Relaxed structures from a DFT study of Zn at the coincidence interface of Mo(110) with Ta-terminated WC-type TaN(0001)

They can include metastable forms and reference structures, such as a clean host or a free molecule. Learned potentials proposed many of the starting structures, and made any amorphous part.

A slab (Mo90N42Ta56Zn), relaxed in r2SCAN with the first 43 atoms held:
189
Lattice="0 7.7175 0 -13.6428 0 0 0 0 35.09" pbc="T T F"
N -2.921 0.584 13.675
N -5.828 1.098 13.682
N -8.746 1.564 13.696
N -11.68 2.104 13.707
N -0.978 2.755 13.675
N -3.889 3.339 13.678
N -6.8 3.826 13.684
N -9.723 4.302 13.704
N -12.662 4.89 13.697
N -1.952 5.534 13.675
N -4.857 6.083 13.681
N -7.773 6.551 13.688
N -10.701 7.053 13.709
N 0 7.683 13.682
Ta -1.297 1.133 15.141
Ta -12.984 3.204 15.148
Ta -2.275 3.939 15.149
Ta -0.32 6.031 15.143
Ta -11.999 0.39 15.154
Ta -4.219 1.757 15.163
Ta -7.124 2.152 15.162
Ta -10.029 2.562 15.171
Ta -5.192 4.478 15.163
Ta -8.088 4.849 15.164
Ta -11.01 5.319 15.166
Ta -3.247 6.723 15.158
Ta -6.16 7.177 15.162
Ta -9.056 7.554 15.168
Mo -5.319 0.777 17.499
Mo -13.533 0.854 17.535
Mo -8.064 0.914 17.482
Mo -10.793 0.975 17.549
Mo -6.231 3.389 17.485
Mo -0.805 3.413 17.541
Mo -8.98 3.528 17.492
Mo -4.416 5.9 17.528
Mo -7.147 6.01 17.481
Mo -9.89 6.125 17.516
Mo -2.626 0.784 17.587
Mo -3.522 3.332 17.566
Mo -11.696 3.512 17.573
Mo -12.614 6.034 17.56
Mo -1.721 5.962 17.573
Zn -7.48 0.488 4.484
Ta -12.007 0.513 6.508
Ta -1.282 1.079 6.499
Ta -4.194 1.625 6.491
Ta -7.131 2.205 6.503
Ta -10.064 2.723 6.501
Ta -12.973 3.277 6.502
Ta -2.256 3.829 6.5
Ta -5.187 4.376 6.504
Ta -8.109 4.912 6.498
Ta -11.037 5.473 6.51
Ta -0.31 6.035 6.501
Ta -3.235 6.581 6.5
Ta -6.127 7.1 6.503
Ta -9.13 7.662 6.507
N -2.906 0.524 7.964
N -5.826 1.07 7.959
N -8.765 1.616 7.965
N -11.685 2.167 7.973
N -0.962 2.727 7.969
N -3.881 3.279 7.965
N -6.806 3.831 7.971
N -9.737 4.366 7.971
N -12.656 4.925 7.974
N -1.935 5.485 7.968
N -4.849 6.026 7.972
N -7.786 6.568 7.963
N -10.72 7.122 7.979
N -13.629 7.684 7.971
Ta -12.008 0.507 9.386
Ta -1.289 1.07 9.377
Ta -4.213 1.624 9.375
Ta -7.136 2.162 9.379
Ta -10.058 2.707 9.385
Ta -12.982 3.267 9.382
Ta -2.263 3.829 9.377
Ta -5.186 4.378 9.381
Ta -8.111 4.918 9.383
Ta -11.033 5.464 9.388
Ta -0.314 6.027 9.38
Ta -3.236 6.587 9.378
Ta -6.163 7.133 9.377
Ta -9.082 7.672 9.383
N -2.913 0.534 10.818
N -5.835 1.073 10.82
N -8.757 1.601 10.829
N -11.682 2.154 10.831
N -0.964 2.729 10.822
N -3.887 3.289 10.819
N -6.809 3.821 10.825
N -9.733 4.354 10.833
N -12.657 4.916 10.828
N -1.938 5.492 10.82
N -4.861 6.043 10.821
N -7.783 6.57 10.826
N -10.707 7.111 10.833
N -13.632 7.681 10.824
Ta -12.009 0.488 12.273
Ta -1.292 1.084 12.262
Ta -4.215 1.648 12.264
Ta -7.134 2.165 12.269
Ta -10.059 2.683 12.277
Ta -12.984 3.258 12.27
Ta -2.267 3.85 12.262
Ta -5.188 4.397 12.267
Ta -8.109 4.906 12.272
Ta -11.034 5.44 12.277
Ta -0.317 6.03 12.266
Ta -3.241 6.611 12.264
Ta -6.16 7.142 12.267
Ta -9.083 7.651 12.274
Mo -4.434 2.129 19.747
Mo -9.877 2.177 19.734
Mo -7.156 2.156 19.709
Mo -8.063 4.739 19.711
Mo -5.343 4.708 19.73
Mo -10.79 4.75 19.747
Mo -8.969 7.318 19.721
Mo -6.249 7.289 19.715
Mo -1.694 2.133 19.784
Mo -12.619 2.169 19.781
Mo -13.527 4.729 19.797
Mo -2.606 4.699 19.769
Mo -11.706 7.321 19.761
Mo -3.522 7.271 19.759
Mo -0.788 7.289 19.798
Mo -13.519 0.869 21.991
Mo -10.788 0.877 21.974
Mo -8.066 0.873 21.955
Mo -5.345 0.86 21.962
Mo -2.617 0.864 21.989
Mo -11.695 3.446 21.983
Mo -8.973 3.449 21.959
Mo -6.253 3.437 21.956
Mo -3.526 3.431 21.981
Mo -0.792 3.441 21.993
Mo -12.605 6.015 21.989
Mo -9.881 6.024 21.966
Mo -7.16 6.014 21.954
Mo -4.435 6.003 21.971
Mo -1.707 6.012 21.993
Mo -12.61 2.157 24.214
Mo -9.88 2.158 24.203
Mo -7.155 2.159 24.198
Mo -4.431 2.159 24.204
Mo -1.699 2.157 24.215
Mo -13.52 4.73 24.214
Mo -10.79 4.73 24.209
Mo -8.062 4.731 24.198
Mo -5.34 4.732 24.201
Mo -2.61 4.73 24.213
Mo -11.7 7.303 24.212
Mo -8.971 7.303 24.199
Mo -6.248 7.304 24.199
Mo -3.521 7.303 24.209
Mo -0.788 7.302 24.215
Mo -10.787 0.872 26.447
Mo -8.063 0.873 26.441
Mo -5.339 0.871 26.443
Mo -2.612 0.872 26.449
Mo -11.697 3.444 26.45
Mo -8.971 3.445 26.443
Mo -6.247 3.444 26.441
Mo -3.522 3.445 26.448
Mo -9.879 6.017 26.445
Mo -7.155 6.017 26.44
Mo -4.431 6.017 26.445
Mo -13.52 0.872 26.453
Mo -0.789 3.445 26.452
Mo -12.609 6.017 26.452
Mo -1.701 6.017 26.451
Mo -12.61 2.157 28.574
Mo -9.879 2.155 28.573
Mo -7.154 2.159 28.57
Mo -4.427 2.165 28.573
Mo -1.698 2.163 28.575
Mo -13.521 4.731 28.575
Mo -10.788 4.728 28.573
Mo -8.062 4.73 28.57
Mo -5.337 4.736 28.572
Mo -2.608 4.737 28.575
Mo -11.699 7.301 28.573
Mo -8.97 7.301 28.572
Mo -6.245 7.307 28.57
Mo -3.518 7.31 28.574
Mo -0.788 7.306 28.575

A slab (Mo90N42Ta56Zn), relaxed in r2SCAN with the first 43 atoms held:
189
Lattice="0 7.7175 0 -13.6428 0 0 0 0 35.09" pbc="T T F"
N -2.921 0.584 13.675
N -5.828 1.098 13.682
N -8.746 1.564 13.696
N -11.68 2.104 13.707
N -0.978 2.755 13.675
N -3.889 3.339 13.678
N -6.8 3.826 13.684
N -9.723 4.302 13.704
N -12.662 4.89 13.697
N -1.952 5.534 13.675
N -4.857 6.083 13.681
N -7.773 6.551 13.688
N -10.701 7.053 13.709
N 0 7.683 13.682
Ta -1.297 1.133 15.141
Ta -12.984 3.204 15.148
Ta -2.275 3.939 15.149
Ta -0.32 6.031 15.143
Ta -11.999 0.39 15.154
Ta -4.219 1.757 15.163
Ta -7.124 2.152 15.162
Ta -10.029 2.562 15.171
Ta -5.192 4.478 15.163
Ta -8.088 4.849 15.164
Ta -11.01 5.319 15.166
Ta -3.247 6.723 15.158
Ta -6.16 7.177 15.162
Ta -9.056 7.554 15.168
Mo -5.319 0.777 17.499
Mo -13.533 0.854 17.535
Mo -8.064 0.914 17.482
Mo -10.793 0.975 17.549
Mo -6.231 3.389 17.485
Mo -0.805 3.413 17.541
Mo -8.98 3.528 17.492
Mo -4.416 5.9 17.528
Mo -7.147 6.01 17.481
Mo -9.89 6.125 17.516
Mo -2.626 0.784 17.587
Mo -3.522 3.332 17.566
Mo -11.696 3.512 17.573
Mo -12.614 6.034 17.56
Mo -1.721 5.962 17.573
Zn -13.606 7.717 4.458
Ta -11.965 0.517 6.507
Ta -1.319 1.087 6.501
Ta -4.216 1.628 6.503
Ta -7.132 2.176 6.502
Ta -10.05 2.725 6.508
Ta -12.985 3.248 6.493
Ta -2.266 3.824 6.505
Ta -5.184 4.39 6.501
Ta -8.112 4.927 6.504
Ta -11.049 5.477 6.496
Ta -0.315 5.988 6.496
Ta -3.222 6.59 6.488
Ta -6.153 7.135 6.502
Ta -9.075 7.681 6.507
N -2.924 0.524 7.97
N -5.837 1.072 7.97
N -8.754 1.616 7.975
N -11.673 2.172 7.975
N -0.964 2.731 7.973
N -3.891 3.281 7.971
N -6.811 3.827 7.97
N -9.734 4.371 7.971
N -12.649 4.91 7.968
N -1.946 5.477 7.968
N -4.859 6.036 7.965
N -7.782 6.578 7.972
N -10.694 7.12 7.977
N -13.63 7.678 7.961
Ta -12.007 0.505 9.381
Ta -1.287 1.068 9.375
Ta -4.215 1.626 9.38
Ta -7.137 2.167 9.382
Ta -10.058 2.709 9.387
Ta -12.981 3.265 9.381
Ta -2.264 3.829 9.381
Ta -5.188 4.38 9.379
Ta -8.111 4.919 9.383
Ta -11.032 5.464 9.383
Ta -0.313 6.027 9.374
Ta -3.239 6.588 9.375
Ta -6.162 7.132 9.38
Ta -9.083 7.671 9.386
N -2.913 0.534 10.819
N -5.836 1.075 10.824
N -8.757 1.602 10.833
N -11.682 2.152 10.831
N -0.964 2.727 10.822
N -3.889 3.29 10.822
N -6.809 3.823 10.826
N -9.733 4.355 10.833
N -12.658 4.916 10.826
N -1.939 5.492 10.819
N -4.861 6.043 10.821
N -7.782 6.57 10.829
N -10.707 7.11 10.833
N -13.632 7.68 10.82
Ta -12.009 0.488 12.271
Ta -1.292 1.083 12.261
Ta -4.215 1.648 12.266
Ta -7.134 2.166 12.27
Ta -10.059 2.683 12.277
Ta -12.984 3.258 12.268
Ta -2.267 3.85 12.262
Ta -5.188 4.398 12.267
Ta -8.109 4.907 12.272
Ta -11.035 5.441 12.275
Ta -0.317 6.03 12.264
Ta -3.241 6.611 12.263
Ta -6.16 7.142 12.268
Ta -9.084 7.651 12.275
Mo -4.435 2.129 19.747
Mo -9.877 2.176 19.734
Mo -7.156 2.155 19.709
Mo -8.063 4.739 19.712
Mo -5.343 4.708 19.73
Mo -10.79 4.75 19.747
Mo -8.97 7.318 19.721
Mo -6.249 7.289 19.715
Mo -1.694 2.133 19.784
Mo -12.62 2.168 19.781
Mo -13.527 4.729 19.797
Mo -2.607 4.699 19.77
Mo -11.707 7.321 19.761
Mo -3.522 7.27 19.759
Mo -0.788 7.289 19.798
Mo -13.519 0.869 21.992
Mo -10.788 0.877 21.975
Mo -8.067 0.873 21.955
Mo -5.345 0.86 21.962
Mo -2.617 0.863 21.989
Mo -11.695 3.446 21.983
Mo -8.973 3.449 21.96
Mo -6.253 3.437 21.956
Mo -3.527 3.431 21.981
Mo -0.792 3.441 21.993
Mo -12.605 6.015 21.989
Mo -9.881 6.024 21.967
Mo -7.16 6.014 21.954
Mo -4.435 6.003 21.971
Mo -1.707 6.012 21.993
Mo -12.61 2.157 24.214
Mo -9.88 2.157 24.203
Mo -7.156 2.159 24.198
Mo -4.431 2.159 24.205
Mo -1.699 2.157 24.215
Mo -13.52 4.729 24.215
Mo -10.79 4.73 24.209
Mo -8.063 4.731 24.198
Mo -5.34 4.732 24.201
Mo -2.61 4.73 24.214
Mo -11.7 7.302 24.213
Mo -8.971 7.303 24.199
Mo -6.249 7.304 24.199
Mo -3.522 7.303 24.21
Mo -0.788 7.302 24.215
Mo -10.788 0.872 26.448
Mo -8.063 0.873 26.441
Mo -5.339 0.872 26.443
Mo -2.612 0.872 26.45
Mo -8.971 3.445 26.443
Mo -6.247 3.444 26.441
Mo -3.522 3.445 26.448
Mo -9.879 6.017 26.445
Mo -7.155 6.017 26.44
Mo -4.431 6.017 26.446
Mo -13.52 0.872 26.453
Mo -11.698 3.444 26.45
Mo -0.789 3.445 26.453
Mo -12.609 6.017 26.452
Mo -1.701 6.017 26.452
Mo -12.61 2.157 28.575
Mo -9.879 2.156 28.573
Mo -7.154 2.159 28.57
Mo -4.428 2.165 28.574
Mo -1.698 2.163 28.576
Mo -13.521 4.731 28.575
Mo -10.788 4.728 28.574
Mo -8.062 4.73 28.571
Mo -5.336 4.736 28.572
Mo -2.608 4.737 28.575
Mo -11.699 7.3 28.574
Mo -8.97 7.301 28.572
Mo -6.245 7.307 28.571
Mo -3.518 7.309 28.575
Mo -0.788 7.306 28.575

A slab (Mo89N42Ta56Zn), relaxed in r2SCAN with the first 43 atoms held:
188
Lattice="0 7.7175 0 -13.6428 0 0 0 0 35.09" pbc="T T F"
N -2.921 0.584 13.675
N -5.828 1.098 13.682
N -8.746 1.564 13.696
N -11.68 2.104 13.707
N -0.978 2.755 13.675
N -3.889 3.339 13.678
N -6.8 3.826 13.684
N -9.723 4.302 13.704
N -12.662 4.89 13.697
N -1.952 5.534 13.675
N -4.857 6.083 13.681
N -7.773 6.551 13.688
N -10.701 7.053 13.709
N 0 7.683 13.682
Ta -1.297 1.133 15.141
Ta -12.984 3.204 15.148
Ta -2.275 3.939 15.149
Ta -0.32 6.031 15.143
Ta -11.999 0.39 15.154
Ta -4.219 1.757 15.163
Ta -7.124 2.152 15.162
Ta -10.029 2.562 15.171
Ta -5.192 4.478 15.163
Ta -8.088 4.849 15.164
Ta -11.01 5.319 15.166
Ta -3.247 6.723 15.158
Ta -6.16 7.177 15.162
Ta -9.056 7.554 15.168
Mo -5.319 0.777 17.499
Mo -13.533 0.854 17.535
Mo -8.064 0.914 17.482
Mo -10.793 0.975 17.549
Mo -6.231 3.389 17.485
Mo -0.805 3.413 17.541
Mo -8.98 3.528 17.492
Mo -4.416 5.9 17.528
Mo -7.147 6.01 17.481
Mo -9.89 6.125 17.516
Mo -2.626 0.784 17.587
Mo -3.522 3.332 17.566
Mo -11.696 3.512 17.573
Mo -12.614 6.034 17.56
Mo -1.721 5.962 17.573
Ta -12.003 0.514 6.506
Ta -1.284 1.071 6.501
Ta -4.21 1.624 6.501
Ta -7.134 2.171 6.505
Ta -10.056 2.718 6.508
Ta -12.978 3.272 6.505
Ta -2.26 3.829 6.5
Ta -5.185 4.379 6.502
Ta -8.108 4.925 6.506
Ta -11.03 5.474 6.508
Ta -0.309 6.03 6.503
Ta -3.235 6.586 6.5
Ta -6.16 7.134 6.503
Ta -9.082 7.68 6.507
N -2.911 0.523 7.968
N -5.835 1.071 7.971
N -8.758 1.614 7.976
N -11.68 2.165 7.976
N -0.961 2.725 7.97
N -3.886 3.28 7.968
N -6.809 3.824 7.973
N -9.732 4.368 7.977
N -12.655 4.924 7.974
N -1.936 5.484 7.969
N -4.86 6.035 7.969
N -7.784 6.577 7.974
N -10.706 7.125 7.977
N -13.629 7.683 7.972
Ta -12.007 0.506 9.383
Ta -1.289 1.07 9.376
Ta -4.213 1.625 9.377
Ta -7.136 2.166 9.381
Ta -10.059 2.708 9.386
Ta -12.982 3.266 9.381
Ta -2.263 3.829 9.376
Ta -5.187 4.379 9.378
Ta -8.111 4.918 9.383
Ta -11.033 5.465 9.385
Ta -0.314 6.027 9.379
Ta -3.238 6.587 9.376
Ta -6.162 7.132 9.38
Ta -9.085 7.671 9.385
N -2.913 0.534 10.819
N -5.835 1.074 10.823
N -8.758 1.602 10.832
N -11.682 2.153 10.831
N -0.964 2.729 10.821
N -3.888 3.29 10.819
N -6.809 3.822 10.825
N -9.733 4.354 10.833
N -12.657 4.916 10.827
N -1.939 5.491 10.819
N -4.861 6.042 10.821
N -7.783 6.57 10.829
N -10.707 7.11 10.833
N -13.632 7.681 10.823
Ta -12.009 0.488 12.272
Ta -1.292 1.083 12.262
Ta -4.215 1.648 12.265
Ta -7.134 2.166 12.27
Ta -10.059 2.683 12.277
Ta -12.984 3.258 12.269
Ta -2.267 3.85 12.262
Ta -5.188 4.398 12.267
Ta -8.109 4.907 12.272
Ta -11.034 5.44 12.276
Ta -0.317 6.03 12.265
Ta -3.241 6.611 12.264
Ta -6.161 7.142 12.268
Ta -9.084 7.651 12.275
Mo -4.439 2.127 19.743
Mo -9.881 2.171 19.736
Mo -7.159 2.152 19.708
Mo -10.794 4.746 19.748
Mo -8.067 4.735 19.713
Mo -5.344 4.705 19.732
Mo -8.971 7.314 19.718
Mo -6.251 7.286 19.714
Mo -1.696 2.128 19.785
Mo -12.624 2.165 19.78
Mo -13.53 4.725 19.797
Mo -2.609 4.695 19.77
Mo -11.71 7.317 19.763
Mo -3.523 7.269 19.761
Mo -0.788 7.284 19.797
Mo -13.525 0.861 21.997
Mo -10.79 0.871 21.968
Mo -8.072 0.866 21.953
Mo -5.35 0.853 21.96
Mo -2.627 0.854 21.982
Mo -11.7 3.439 21.983
Mo -8.977 3.443 21.957
Mo -6.258 3.429 21.954
Mo -3.529 3.422 21.982
Mo -0.796 3.434 21.998
Mo -12.613 6.006 21.994
Mo -9.888 6.018 21.969
Mo -7.165 6.008 21.952
Mo -4.442 5.995 21.968
Mo -1.712 6.004 21.992
Mo -12.613 2.14 24.212
Mo -9.896 2.143 24.207
Mo -7.162 2.147 24.193
Mo -4.437 2.152 24.203
Mo -1.705 2.153 24.219
Mo -13.528 4.718 24.205
Mo -10.796 4.713 24.206
Mo -8.071 4.718 24.194
Mo -5.348 4.723 24.197
Mo -2.62 4.725 24.211
Mo -11.709 7.285 24.216
Mo -8.98 7.289 24.198
Mo -6.257 7.295 24.194
Mo -3.521 7.296 24.213
Mo -0.8 7.298 24.213
Mo -10.798 0.849 26.444
Mo -8.074 0.858 26.434
Mo -5.347 0.86 26.436
Mo -2.62 0.869 26.446
Mo -8.979 3.423 26.429
Mo -6.258 3.435 26.439
Mo -3.532 3.44 26.447
Mo -0.806 3.42 26.421
Mo -12.611 6.016 26.421
Mo -9.887 5.996 26.444
Mo -7.163 6.001 26.438
Mo -4.442 6.013 26.431
Mo -13.53 0.859 26.452
Mo -11.733 3.444 26.467
Mo -1.684 5.992 26.469
Mo -12.568 2.097 28.557
Mo -9.902 2.113 28.57
Mo -4.427 2.147 28.56
Mo -7.17 2.16 28.559
Mo -1.664 2.193 28.566
Mo -10.737 4.671 28.557
Mo -8.078 4.712 28.572
Mo -5.342 4.725 28.573
Mo -2.681 4.765 28.559
Mo -11.754 7.242 28.566
Mo -8.992 7.289 28.558
Mo -6.251 7.277 28.559
Mo -3.516 7.322 28.571
Mo -0.851 7.338 28.56
Zn -13.53 4.719 28.732

A slab (Mo89N42Ta56Zn), relaxed in r2SCAN with the first 43 atoms held:
188
Lattice="0 7.7175 0 -13.6428 0 0 0 0 35.09" pbc="T T F"
N -2.921 0.584 13.675
N -5.828 1.098 13.682
N -8.746 1.564 13.696
N -11.68 2.104 13.707
N -0.978 2.755 13.675
N -3.889 3.339 13.678
N -6.8 3.826 13.684
N -9.723 4.302 13.704
N -12.662 4.89 13.697
N -1.952 5.534 13.675
N -4.857 6.083 13.681
N -7.773 6.551 13.688
N -10.701 7.053 13.709
N 0 7.683 13.682
Ta -1.297 1.133 15.141
Ta -12.984 3.204 15.148
Ta -2.275 3.939 15.149
Ta -0.32 6.031 15.143
Ta -11.999 0.39 15.154
Ta -4.219 1.757 15.163
Ta -7.124 2.152 15.162
Ta -10.029 2.562 15.171
Ta -5.192 4.478 15.163
Ta -8.088 4.849 15.164
Ta -11.01 5.319 15.166
Ta -3.247 6.723 15.158
Ta -6.16 7.177 15.162
Ta -9.056 7.554 15.168
Mo -5.319 0.777 17.499
Mo -13.533 0.854 17.535
Mo -8.064 0.914 17.482
Mo -10.793 0.975 17.549
Mo -6.231 3.389 17.485
Mo -0.805 3.413 17.541
Mo -8.98 3.528 17.492
Mo -4.416 5.9 17.528
Mo -7.147 6.01 17.481
Mo -9.89 6.125 17.516
Mo -2.626 0.784 17.587
Mo -3.522 3.332 17.566
Mo -11.696 3.512 17.573
Mo -12.614 6.034 17.56
Mo -1.721 5.962 17.573
Zn -12.34 6.549 4.485
Ta -12.001 0.549 6.505
Ta -1.293 1.076 6.495
Ta -4.205 1.629 6.498
Ta -7.131 2.171 6.505
Ta -10.057 2.716 6.51
Ta -12.979 3.26 6.497
Ta -2.267 3.826 6.503
Ta -5.185 4.384 6.5
Ta -8.108 4.921 6.506
Ta -10.997 5.441 6.508
Ta -0.358 6.012 6.502
Ta -3.238 6.584 6.502
Ta -6.157 7.142 6.501
Ta -9.067 7.682 6.498
N -2.916 0.526 7.966
N -5.835 1.073 7.97
N -8.754 1.614 7.972
N -11.678 2.172 7.974
N -0.966 2.722 7.964
N -3.887 3.281 7.969
N -6.808 3.826 7.972
N -9.721 4.361 7.979
N -12.657 4.914 7.962
N -1.95 5.481 7.972
N -4.86 6.035 7.969
N -7.779 6.579 7.97
N -10.697 7.125 7.965
N -13.636 7.686 7.961
Ta -12.007 0.502 9.381
Ta -1.288 1.069 9.376
Ta -4.214 1.626 9.378
Ta -7.136 2.166 9.383
Ta -10.058 2.707 9.389
Ta -12.982 3.266 9.381
Ta -2.264 3.829 9.379
Ta -5.187 4.38 9.379
Ta -8.109 4.919 9.385
Ta -11.034 5.466 9.383
Ta -0.311 6.027 9.376
Ta -3.239 6.588 9.379
Ta -6.162 7.132 9.38
Ta -9.085 7.67 9.383
N -2.914 0.534 10.819
N -5.835 1.075 10.824
N -8.758 1.601 10.831
N -11.683 2.152 10.83
N -0.964 2.728 10.82
N -3.887 3.29 10.82
N -6.808 3.822 10.826
N -9.733 4.355 10.833
N -12.658 4.916 10.825
N -1.938 5.492 10.82
N -4.861 6.043 10.821
N -7.783 6.571 10.829
N -10.708 7.11 10.83
N -13.632 7.68 10.821
Ta -12.009 0.488 12.271
Ta -1.292 1.083 12.261
Ta -4.215 1.649 12.266
Ta -7.134 2.166 12.27
Ta -10.059 2.683 12.277
Ta -12.984 3.258 12.268
Ta -2.267 3.85 12.262
Ta -5.188 4.398 12.267
Ta -8.109 4.907 12.273
Ta -11.034 5.44 12.275
Ta -0.317 6.03 12.264
Ta -3.241 6.611 12.264
Ta -6.161 7.142 12.268
Ta -9.084 7.651 12.274
Mo -4.437 2.127 19.744
Mo -9.881 2.172 19.736
Mo -7.159 2.153 19.707
Mo -10.793 4.747 19.748
Mo -8.067 4.736 19.712
Mo -5.343 4.706 19.73
Mo -8.971 7.315 19.718
Mo -6.25 7.286 19.713
Mo -1.695 2.129 19.785
Mo -12.624 2.166 19.78
Mo -13.529 4.726 19.798
Mo -2.608 4.696 19.77
Mo -11.71 7.318 19.763
Mo -3.521 7.269 19.761
Mo -0.787 7.285 19.797
Mo -8.07 0.867 21.95
Mo -13.523 0.863 21.998
Mo -10.791 0.873 21.969
Mo -5.349 0.855 21.957
Mo -2.622 0.855 21.983
Mo -11.703 3.443 21.981
Mo -8.977 3.444 21.959
Mo -6.256 3.431 21.953
Mo -3.525 3.422 21.982
Mo -0.795 3.436 21.997
Mo -12.611 6.008 21.993
Mo -9.889 6.022 21.968
Mo -7.165 6.009 21.951
Mo -4.439 5.996 21.97
Mo -1.707 6.004 21.991
Mo -12.612 2.147 24.213
Mo -9.891 2.147 24.194
Mo -7.16 2.151 24.189
Mo -4.436 2.151 24.202
Mo -1.697 2.16 24.224
Mo -13.526 4.721 24.223
Mo -10.794 4.721 24.208
Mo -8.069 4.723 24.19
Mo -5.346 4.723 24.193
Mo -2.618 4.722 24.212
Mo -11.712 7.283 24.222
Mo -8.978 7.295 24.197
Mo -6.255 7.295 24.19
Mo -3.522 7.297 24.2
Mo -0.797 7.295 24.214
Mo -13.527 0.861 26.449
Mo -10.798 0.856 26.438
Mo -8.068 0.865 26.43
Mo -5.348 0.858 26.432
Mo -2.616 0.867 26.441
Mo -8.978 3.427 26.42
Mo -6.256 3.439 26.439
Mo -3.528 3.436 26.448
Mo -11.725 3.451 26.45
Mo -9.887 6.005 26.445
Mo -7.161 6.002 26.437
Mo -4.439 6.014 26.422
Mo -0.791 3.435 26.458
Mo -12.621 6.006 26.457
Mo -1.688 5.99 26.451
Mo -12.594 2.116 28.534
Mo -1.705 2.088 28.533
Mo -10.719 4.712 28.542
Mo -2.694 4.73 28.543
Mo -0.821 7.324 28.536
Mo -11.707 7.352 28.532
Mo -4.45 2.118 28.556
Mo -9.888 2.158 28.56
Mo -7.17 2.181 28.559
Mo -8.106 4.727 28.569
Mo -5.309 4.715 28.568
Mo -8.965 7.324 28.555
Mo -6.247 7.261 28.559
Mo -3.524 7.283 28.561
